According to r2SCAN+rVV10, a surface Zn atom (bonded to 5 O, and to Cl of the adsorbate; 0.9 Å below the adsorbate-free surface's top heavy atom) beside intact adsorbed AlCl3 on hydroxylated wz-ZnO(0001) (5.6 μ-OH nm⁻²) (areal coverage of 0.92 per square nanometer) (remark: the slab has an unscreened polarization field; partly dissociated, with a bond stretched by over 18%; at best metastable, as a reacted form is lower; a bond of the surface opens) has a shortest Zn–O bond length of 2.08 Å, a largest bonded Zn–O distance of 2.22 Å and a Zn–Cl bond length to the adsorbate of 2.63 Å.